Calculated properties

O vacancy with 2 N in place of 2 O beside it near the interface of monoclinic HfO2(001) on amorphous SiO2, at a depth of 0.7 Å in monoclinic HfO2 from interface 1 by TASK (remark: one site in one model; the same calculation in HSE06 missed its lab check) → defect level (0/-1) measured from the valence band edge of monoclinic HfO2 4.34 eV
GaN, Mg-Al pair (Mg_Ga–Al_Ga), charge 0, spin 1/2, about C1 symmetry, nucleus: Ga with 4 N at 1.91 to 1.96 Å, 1.91 Å from the atom with the most spin, the higher in isotropic coupling's size of 2 such by r2SCAN on HSE06 geometries (remark: may not be the lowest state of this charge; not fully relaxed; the cell is far too small for this state) → nuclear quadrupole coupling constant (NQCC) of gallium-69 -9.86 MHz, integrated spin magnetization in the atom's Voronoi volume -0.001 electrons
wurtzite AlN (space group P63mc), Y on Al's site next to interstitial H, charge 0, spin 1/2, about Cs symmetry, nucleus: N with 3 Al at 1.87 Å and 1 Y at 2.22 Å, 2.28 Å from the atom with the most spin by HSE (remark: this charge is never the stable one) → l = 1 component of the spin population in the atom's PAW sphere 0.029 electrons
α-cristobalite SiO2(101) with 4.9 single silanols per nm², B atom (in BBr2; bonded to 2 Br, and to O of the surface) of the adsorbed product of the step O-H* + BBr3 → O-BBr2* + HBr, coverage 0.61 per nm² by PBEsol ΔSCF on r2SCAN+rVV10 geometries (remark: its lab check passed, but had no case like this; the product may have lower forms) → BE(B 1s) relative to E_vac of the surface prior to adsorption (single-line experimental calibration) 198.79 eV
amorphous phase of In-Ga-Zn-O with 1:4:1 cation stoichiometry, mean spectrum of 8 random O atoms, quenched sample no. 8, free of defects, convolved with a 1 eV broadening function, energies calibrated on the observed peak of ZnO by r2SCAN with half a core hole (remark: such values missed their lab check; a learned potential made the glass) → E_onset (O K-edge, σ = 0.25 Mb) 532.65 eV, center of mass of the O K-edge XAS spectrum between 528 and 548 eV 539.17 eV, energy of the 1st of 2 peaks in the oxygen K-edge X-ray absorption spectrum 535.1 eV, E_peak (O K-edge XAS, 2nd of 2 peaks) 538.6 eV
a-In-Ga-O (cation ratio In:Ga = 2:1), O atom (bonded to 2 In and 1 Ga; 3.38 Å from the defect) at interstitial H (charge +1; as a hydroxyl; nearest metals Ga at 2.4 Å, In at 2.6 Å, Ga at 2.8 Å, Ga at 2.9 Å and In at 3.0 Å) by r²SCAN (remark: such values missed their lab check; a learned potential made the glass) → oxygen-17 quadrupolar coupling C_Q 4.44 MHz, ηQ 0.20
amorphous phase of In-Ga-Zn-O with 1:2:1 cation stoichiometry, O atom (neighbours Ga at 1.83 Å (which has 4 O), Zn at 1.89 Å (4 O), In at 2.08 Å (5 O)), quenched sample no. 6, free of defects, convolved with a 1 eV broadening function, energies calibrated on the observed peak of ZnO by r2SCAN with half a core hole (remark: not checked against measurements; a learned potential made the glass) → O K-edge peak absorption cross section (single peak) 1.19 Mb
amorphous HfOF2 (a-HfOF2), reaction Hf(CO)* + CO(g) → Hf(CO)2* at a top Hf atom (originally bonded to 6 F), cell area 1.39 nm² by RPBE//r2SCAN+rVV10 (remark: not checked against measurements; a state may be metastable; one site of one small amorphous model) → ΔE_uptake of the ligand -0.27 eV
abstraction Sn(CH3)4(g) + CH3(g) → Sn(CH2)(CH3)3(g) + CH4(g) by CCSD(T)//ωB97X-D3(BJ) (remark: the same calculation in ωB97M-V missed its lab check on activation energies; its basis overbinds saddles with such heavy atoms, so the barrier is probably too low) → activation enthalpy at 298 K relative to the separated reactants on the doublet surface 53.8 kJ/mol
Si vacancy near the interface of nitrided SiO2 on the polar faces of 4H-SiC, 3.2 Å into the 4H-SiC from interface 1, the Si face, (0001), of 4H-SiC against nitrided SiO2, at a site bonded to 4 C by HSE (remark: one site in one model; the defect moves or rebonds away from this site; a broken-symmetry spin state; this method missed its lab check) → effective correlation energy U (negative for negative-U behavior), charge state -1 -0.11 eV
amorphous In-Ga-Zn oxide (In:Ga:Zn = 1:3:6), Ga atom (bonded to 4 O; 2.50 Å from the defect) at an O vacancy holding two H (charge 0; as two H on metals; the missing O was bonded to 2 Ga and 1 Zn; nearest metals Ga at 1.8 Å, Ga at 1.9 Å, Zn at 2.5 Å, Ga at 2.6 Å and Zn at 3.2 Å) by LAK on r2SCAN geometries (remark: such values missed their lab check; a learned potential made the glass) → NQCC C_Q for Ga-71 18.8 MHz
amorphous phase of In-Ga-Zn-O with 2:1:3 cation stoichiometry, O atom (bonded to 2 In and 1 Zn; 2.39 Å from the defect) at interstitial H (charge -1; as H on metal; nearest metals Zn at 1.6 Å, In at 1.9 Å, In at 3.1 Å, In at 3.3 Å and Zn at 3.5 Å) by HSE06 on r2SCAN geometries (remark: such values missed their lab check; a learned potential made the glass; usually not the lowest form at this charge) → oxygen-17 quadrupolar coupling C_Q 5.01 MHz